Simulation summary

(110) Co3Zn surface (P4/mmm), 3.6 Å thick film by HSE06 hybrid DFT (remark: doubtful: the cells may be in different spin or electronic states, so their differences needn't come from the stated change) => net magnetization 1.39 μB/atom
CrPd3Cu3 (P63/m), (0001) surface, 11.0 Å film by HSE06 hybrid DFT (remark: not the ground state; doubtful: the cells may be in different spin or electronic states, so their differences needn't come from the stated change) => net magnetization 0.60 μB/atom
(110) Ti4CoAg surface (P4/mmm), 8.3 Å thick film by r2SCAN meta-GGA => net magnetization 0.38 μB/atom
(001) Rh2Ni3 surface (Immm), 12.8 Å thick film by r2SCAN meta-GGA => net magnetization 0.95 μB/atom